DFT results

Task: estimate the HSE06 on r2SCAN+rVV10 geometries result for an unsupported (011) nanosheet comprising 6 cationic layers of m-Hf₀.₅Zr₀.₅O₂ (P21/c) (clean surfaces, Hf and Zr occupying alternate lattice planes) (remark: not checked against measurements; the k-mesh can miss a band edge).
Answer: ionisation energy (mean of both faces) 6.96 eV, electron affinity (mean of both faces) 1.69 eV and calculated band gap (counting any surface states) 5.27 eV

Q: What does r2SCAN+rVV10 give for an unsupported 5-cation-layer ZrO₂ (211) slab cleaved from the antipolar Pbca phase (hkl in the 10.1 × 5.3 × 5.1 Å cell setting, 4 H₂O/91 Å² adsorbed on each face) (remark: not checked against measurements; sensitive to the arrangement of H; the k-mesh can miss a band edge)?
A: The ionisation energy (mean of both faces) is 6.41 eV, the electron affinity (mean of both faces) is 1.99 eV and the calculated band gap (counting any surface states) is 4.42 eV.

Task: estimate the one-shot HSE06 on r2SCAN+rVV10 orbitals and geometries result for a free-standing (111) film of 5 cation layers cut from monoclinic (P21/c) HfO2 (with 1 HF taken up on each face per 49 Å² cell) (remark: this method missed its lab check; sensitive to the arrangement of H; the k-mesh can miss a band edge).
Answer: ionisation energy (from the bulk band edge, mean of both faces) 8.47 eV